We ran r2SCAN on substitutional yttrium in diamond-cubic Ge in Fd-3m (+1 charge state, lattice parameters fixed at experimental values) (remark: such values missed their lab check; one k-point can split like atoms by about 0.3 eV) and found that its germanium 2p initial-state core-level shift (CLS) in binding energy with respect to the pristine crystal, for the one atom with the lower value among 2 inequivalent types 2.5 Å from the center of the defect is -0.41 eV, its initial-state ΔEB(Ge 2p) w.r.t. perfect crystal (avg. of 2 atoms at r = 2.5 Å from defect center, higher-valued of 2 site types at this r) is -0.34 eV, its initial-state Ge 2p core-level shift ΔEB with respect to the perfect crystal for the atom at 2.8 Å from the defect centre is 0.38 eV, its initial-state Ge 2p core-level binding-energy shift relative to the perfect crystal, averaged over 3 atoms 3.4 Å from the defect center is 0.37 eV, its initial-state Ge 2p core-level binding-energy shift relative to the perfect crystal, averaged over 3 atoms 4.0 Å from the defect center is 0.35 eV and its initial-state Ge 2p core-level binding-energy shift relative to the perfect crystal, averaged over 2 atoms 4.2 Å from the defect center is -0.01 eV.
We ran r2SCAN on a silicon vacancy neighboring a boron-on-germanium substitution in zinc blende Si0.5Ge0.5 in F-43m (ordered alloy, q = +1) (remark: such values missed their lab check; one k-point can split like atoms by about 0.3 eV) and found that its average initial-state Ge 2p core-level shift (CLS, binding-energy scale) from pristine bulk for 2 atoms in the shell 3.2 Å from the defect center, lower in value of the shell's 2 environments is 0.64 eV, its Ge 2p BE shift vs. defect-free bulk in the initial-state approximation (single atom 3.2 Å from the defect centre, higher-valued of 2 environments at this distance) is 0.89 eV and its initial-state Ge 2p core-level binding-energy shift relative to the perfect crystal, averaged over 3 atoms 4.7 Å from the defect center is 0.17 eV.